Compound	Symmetry	Method	Result
Er$_3$Cu$_4$Ge$_4$(1 2 1) surface	Immm, #71	r2SCAN	surface formation energy 1.3 J/m^2
CsRbO$_2$	P$\bar{6}$2m, #189	PBEsol, with HSE06's band energies	acoustic phonon contribution to electron resistivity (to the nearest 5%) 0.00 %; τ$_m$ (electrons) 6 fs; μ$_n$ from full matrix elements, maximum over axes 15 cm²/Vs; magnitude of the Seebeck coefficient at an electron concentration of 10¹⁸ cm⁻³ in that model 420 μV/K; HSE06 electron DOS effective mass 0.75 m_0; basal-plane electron mobility (tetragonal, trigonal or hexagonal crystal) 15 cm²/Vs